Simulation summary

SrVF7 (P21/m) was studied in DFT-r2SCAN, where its energy separation ΔE to the next valence band equals 0.06 eV. Within DFT-r2SCAN, Rb6Si2O7 (P21/c, #14) is found to have an energy separation ΔE to the next valence band of 0.00 eV. C30H22N4O8 (P-1, #2) was studied in r2SCAN+rVV10, where its energy separation ΔE to the next valence band equals 0.10 eV. Within r2SCAN+rVV10, C13H18N4O3S (P-1) is found to have an energy separation ΔE to the next valence band of 0.00 eV.